crystal; space group; theory; magnetization M [μB/atom]
ScCaC; R3m, #160; DFT-r2SCAN; 0.00